First-principles data

Crystal; Space group; Case; Method; Remark; Result
RuLaBa₂O₆; R3̄; vanadium-for-ruthenium substitution, 1/4 substitution; DFT-r2SCAN; not the ground state; "unit cell dimension a 6.065 Å; unit cell dimension c 14.65 Å; average distance from the impurity site to the 6 nearest atoms 1.900 Å; change in cell volume per atom -0.861 %"
InAg₂Ca; -; (10-10) film, approximately 8 Å thick, indexed in the ordered unit cell, with Cd on the outermost Ag sites; DFT-PBEsol; -; average DOS within approximately ±0.2 eV of the Fermi level 0.505 states/eV per atom
GaZrSe; P4/nmm; neutral selenium-on-gallium antisite (SeGa), supercell size: 24 atoms, reference: pure elements; PET-MAD-S 1.6 (machine-learned potential); -; formation enthalpy -0.88 eV
LaYRh2Ge4; C2/m; Pb substituting for Ge (site 2 of 3), 1 in 16; PET-OMAD-S (machine-learned potential); -; ΔE_sub 1.22 eV